DFT results

Crystal	Space group	Theory	ΔEf [eV atom⁻¹]	lab value
Cs2NiReO6	P-1	r2SCAN+U	-1.75	-
monoclinic Ni₂Cs₃O₅	Cm, monoclinic	r2SCAN+rVV10	-1.22	-
AuTlP	C2/m	r2SCAN+rVV10	-0.07	-
tetragonal Zr₂HfO₆	I4₁/amd, tetragonal	DFT (r2SCAN)	-3.72	-
Cs4Rb3Fe2F11	I4mm	r2SCAN+U	-2.84	-
orthorhombic ZnNa₂S₂	Ibam, orthorhombic	hybrid DFT (HSE06)	-1.10	-
beta-K2SO4-type Ba₂SiO₄	-	hybrid DFT (HSE06)	-3.09	formation enthalpy -544.8 kcal/mol, or -3.375 eV/atom
rhombohedral IrCsTe₂	R3̄m, rhombohedral	DFT (PBE)	-0.49	-
AlSi2As	I-42d	r2SCAN+rVV10	0.07	-
rhombohedral SnMnBa₂O₆	R3̄m, rhombohedral	DFT (r2SCAN)	-2.47	-
monoclinic Ta₂PdS₆	C2/m, monoclinic	HSE06+D3	-0.97	-
TiCl3	R-3c	rev-vdW-DF2	-1.73	TiCl3 (phase not stated): formation enthalpy -1.871 eV/atom (298 K)